{"compound": "amorphous SiO2 surface with 4.1 OH groups per nm²", "system": "band of the bend of OH bonded to Si (the highest in wavenumber of 3 such; one mode per cell) at the reacting site before the step O-H* + Si(nPr)(OMe)3 → O-Si(OMe)3* + C3H8, 1.5 nm² supercell", "method": "r2SCAN+rVV10", "remark": "such values missed their lab check in r2SCAN+rVV10; one small patch, and a learned potential made the glass", "harmonic wavenumber [cm^-1]": 1142, "harmonic wavenumber after deuteration (H → D) [cm^-1]": 856}